Be2ICl3 (Cm) by r2SCAN+rVV10 => electron density-of-states effective mass 0.70 m_0, 300 K effective density of conduction-band states NC 1.5e+19 per cm³, ΔE to next CB 0.22 eV, hole effective mass 9.3 m_0, hole DOS mass mdh 16 m_0, valence band effective density of states Nv at room temperature 1.6e+21 per cm³